DFT results

We ran ωB97M-V//ωB97X-D3(BJ) on the gas-phase dissociative electron attachment e⁻ + tBuCl → tBu⁻ + Cl (parent molecule: tert-butyl chloride) (remark: not checked against measurements) and found that its thermochemical onset at 0 K is 3.75 eV.